Simulation summary

Calculations on rhombohedral Cd1 Pb3 S1 Se3 (R3m, rhombohedral) with DFT-PBEsol yield a me* of 0.12 m0.
With DFT-PBE, we obtain for orthorhombic N2 Ta1 W1 (Pmm2, orthorhombic) a V/N of 10.5 Å3/atom.
Calculations on tetragonal Co1 Hg1 Zr4 (I422, tetragonal) with MACE-MPA-0 (machine-learned potential) yield a V/N of 20.5 Å3/atom.
Calculations on δ-TiN with DFT (r2SCAN) yield a density of electronic states g(E) within roughly 0.2 eV on either side of the Fermi level of 0.397 states/eV per atom and an average Fermi velocity of 7.452 10⁵ m/s.
With DFT-PBEsol, we obtain for tetragonal La1 O6 Sc2 Y1 (P4/mmm, tetragonal) a computed lowest direct bandgap of 2.521 eV.
Calculations on an ultrathin sheet of I2 Te2 Zr1 (on the lattice of ThTe2I2) with BLYP yield an E_vac − E_CBM of 4.19 eV.
Calculations on PbSb2S2Te2 (R-3m) with rVV10 (remark: without LO-TO splitting) yield a highest optical phonon frequency at Γ of 225 1/cm.
With DFT-PBEsol, we obtain for an ultrathin sheet of Br2 Co1 (+1.6% uniaxial strain along a shortest lattice vector) a mean distance to the closest neighbouring atom of 2.525 Å, a thickness t measured between outermost atomic centres of 2.848 Å, a shortest Co nearest-neighbour distance of 2.525 Å, a longest Co bond length in the first coordination shell of 2.541 Å and an in-plane lateral strain of -0.909 %.
With DFT (LDA), we obtain for CdHfO3 (Cm) a computed lowest direct bandgap of 2.087 eV.
Calculations on In3Cu5O4 (Cm) (at 6 GPa) with PW91 (remark: doubtful) yield a density of electronic states g(E) within roughly 0.4 eV on either side of the Fermi level of 0.181 states/eV per atom.
With HSEsol, we obtain for trigonal S6 Se1 Sn2 Ta1 Te1 V1 (P3m1, trigonal) (+2.4% biaxial strain in the (0001) plane, other dimensions held) a largest local magnetic moment (spin contribution) of 1.663 μB.
Calculations on monoclinic C6 Hf1 Nb3 Ta2 (Cm, monoclinic) (-3% biaxial strain in the (100) plane) with DFT-PBEsol yield a longest Ta bond length in the first coordination shell of 2.201 Å and a strain component in the direction normal to (100) of 2.161 %.